DFT results

A Zr interstitial in m-zirconia (charge +1, spin 1/2, about C1 symmetry, nucleus: Zr with 7 O at 2.13 to 2.29 Å and 1 Zr at 2.76 Å, 2.76 Å from the atom with the most spin) was studied in PBEsol on HSE06 geometries (remark: hardly checked against measurements for such a metal; much of the isotropic part may be the PAW potential's error; the isotropic part is numerically unsure by about 3 MHz; the orbital term is left out, and may be large; the isotropic part lacks core polarization), where its ⁹¹Zr isotropic hyperfine coupling constant equals -10.8 MHz.